Calculated properties

Q: What does GFN1-xTB (tight binding) give for a neutral S-on-Se antisite (site 2 of 5) in Mo4S2Se5Te (P3m1) (36-atom cell) (remark: doubtful: it relaxed to a cell whose proportions differ from the given one's by over 8%)?
A: The calculated gap between filled and empty levels is 0.200 eV.

Task: estimate the DFT-PBEsol result for the Se_{Te} defect (next to 2 Pb and 4 Sn) in PbSnSTe (P1) (1 of 8 replaced).
Answer: calculated gap between filled and empty levels 0.133 eV

Task: estimate the DFT (LDA) result for the V_{P}⁰ defect (site 3 of 4) in ordered GaP0.8Sb0.2 (Cm) (30-atom supercell).
Answer: calculated gap between filled and empty levels 0.000 eV

Q: What does HISS give for the Rh_{Ge} defect in lithium niobate-type zinc metagermanate (1 of 8 replaced)?
A: The calculated gap between filled and empty levels is 2.698 eV, the net spin moment of the cell is 1 μB and the largest spin moment on one atom is 0.678 μB.

Task: estimate the DFT (r2SCAN) result for BaB2PbO6 (R-3).
Answer: calculated gap between filled and empty levels 2.510 eV

Q: What does HSEsol give for the Mn_{Ag} defect in LaAgO (P4/nmm) (1 of 8 replaced) (remark: doubtful: the moment doesn't fit the electron count, so bands are partly filled on this k-mesh)?
A: The calculated gap between filled and empty levels is 0.000 eV, the net spin moment of the cell is 5 μB and the largest spin moment on one atom is 4.515 μB.

Q: What does revPBE0 give for the V_{Sn}⁰ defect in Cd2SnBr6 (C2/m) (36-atom supercell)?
A: The calculated gap between filled and empty levels is 2.308 eV.

Q: What does hybrid DFT (HSE06) give for the V_{Ga}⁰ defect (site 3 of 4) in Ga4B3As7 (Cm) (42-atom supercell)?
A: The calculated gap between filled and empty levels is 0.000 eV.

Q: What does DFT-PBEsol give for Cd4Hg2Se3Te3 (Pm)?
A: The calculated gap between filled and empty levels is 0.000 eV.

Q: What does optB88-vdW give for the Se_{N} defect in CN (Pnnm) (1 of 32 replaced)?
A: The calculated gap between filled and empty levels is 0.849 eV.

Task: estimate the DFT-PBEsol result for HgZnSe2 (P1).
Answer: calculated gap between filled and empty levels 0.000 eV

Q: What does DFT-PBEsol give for the V_{Si}⁰ defect (site 10 of 11) in ordered Ge0.0625Si0.9375 (Pmm2) (32-atom supercell)?
A: The calculated gap between filled and empty levels is 0.000 eV.

Q: What does DFT (LDA) give for the B_{Hg} defect in cinnabar-type mercury selenide (B doping level: 8.33%)?
A: The calculated gap between filled and empty levels is 0.000 eV.

Task: estimate the DFT (r2SCAN) result for Ag2GeTe3 (Cc).
Answer: calculated gap between filled and empty levels 0.119 eV

Q: What does r2SCAN-L give for the V_{As}⁰ defect (site 3 of 4) in Ga6AlAs4Sb3 (Cm) (42-atom supercell)?
A: The calculated gap between filled and empty levels is 0.000 eV.

Q: What does AM05 give for the V_{Sb}⁰ defect (next to 4 Al) in ordered In0.5Al0.5Sb (P-4m2) (32-atom supercell)?
A: The calculated gap between filled and empty levels is 0.000 eV.

Task: estimate the r2SCAN+D3(BJ) result for the Cl_{Se} defect (site 2 of 2) in ordered HgS0.75Se0.25 (P3m1) (1 of 6 replaced).
Answer: calculated gap between filled and empty levels 0.000 eV

Q: What does DFT-PBEsol give for F substituting for O (next to 2 V) in K2CoV2O7 (P-421m) (1 in 14)?
A: The calculated gap between filled and empty levels is 0.000 eV.

Q: What does r2SCAN+SOC give for the Os_{Ir} defect in HfFeIrGa (F-43m) (1 of 8 replaced)?
A: The calculated gap between filled and empty levels is 0.000 eV.

Q: What does DFT-PBEsol give for the Se_{As} defect (site 1 of 3) in Ga3B3NAs5 (P2) (1 of 10 replaced)?
A: The calculated gap between filled and empty levels is 0.000 eV.

Task: estimate the revM11 result for the As_{O} defect (site 2 of 7) in magnesium pyrovanadate (P-1) (As doping level: 3.57%).
Answer: calculated gap between filled and empty levels 7.367 eV, net spin moment of the cell 3 μB and largest spin moment on one atom 1.102 μB

Task: estimate the hybrid DFT (HSE06) result for the Cu_{Mg} defect (site 2 of 2) in MgTiSiO5 (P1) (1 of 4 replaced).
Answer: calculated gap between filled and empty levels 3.885 eV, net spin moment of the cell 1 μB and largest spin moment on one atom 0.757 μB

Task: estimate the hybrid DFT (HSE06) result for the Ag_{i}⁰ defect in Ag3VSe4 (P-43m) (32-atom supercell).
Answer: calculated gap between filled and empty levels 0.246 eV, net spin moment of the cell 1 μB and largest spin moment on one atom 0.635 μB

Task: estimate the HSE06+D3(BJ) result for In3Ga21Te11BrS12 (P31m).
Answer: calculated gap between filled and empty levels 0.000 eV

Q: What does hybrid DFT (HSE06) give for the Cd_{Zn} defect in wurtzstannite CZTS (1 of 4 replaced)?
A: The calculated gap between filled and empty levels is 1.206 eV.

Q: What does DFT (LDA) give for the As_{Se} defect in ZrPtS2Se2 (P-3m1) (1 of 8 replaced)?
A: The calculated gap between filled and empty levels is 0.000 eV.

Task: estimate the DSH result for Rh substituting for Cu in BaCu2O2 (I41/amd) (1 in 12) (remark: doubtful: the run may have ended in a false, metastable or unconverged electronic or spin state).
Answer: calculated gap between filled and empty levels 0.000 eV and largest spin moment on one atom 1.465 μB

Q: What does r2SCANh give for the Co_{C} defect (site 1 of 2) in 2H graphite (carbon) (Co doping level: 2.08%)?
A: The calculated gap between filled and empty levels is 0.000 eV.

Q: What does r2SCAN+D3(BJ) give for the Ru_{Bi} defect in Ba2BiTaO6 (C2/m) (1 of 4 replaced)?
A: The calculated gap between filled and empty levels is 0.460 eV.

Task: estimate the DFT (LDA) result for the Pb_{In} defect (site 6 of 7) in In7GaAs6Sb2 (Pm) (1 of 14 replaced).
Answer: calculated gap between filled and empty levels 0.000 eV

Task: estimate the DFT (LDA) result for the Sb_{Ga}⁰ defect (site 3 of 3) in Ga6AsSb5 (C2) (36-atom supercell).
Answer: calculated gap between filled and empty levels 0.000 eV

Task: estimate the DFT-PBEsol result for the V_{Ac}⁰ defect in NaAcFeH6 (P3m1) (54-atom supercell).
Answer: calculated gap between filled and empty levels 0.224 eV